Computed values

ωB97M-V/SMD//B3LYP-D4 gives the second transition state in the aqueous cleavage of the Si-C bond of Si(OH)2F-CH2SiH3 (a cluster model of SiC or SiCO) by OH⁻ with N(CH3)4⁺ (3 further explicit waters, etchant at 1 mol/L, its parts already together, associative path; at this point: Si-C breaks and H transfer) a Si-C Wiberg bond order (bond to the leaving group) of 0.14, an intrinsic atomic orbital charge on the central Si of 1.96 e and an intrinsic atomic orbital charge on the leaving C of -1.22 e.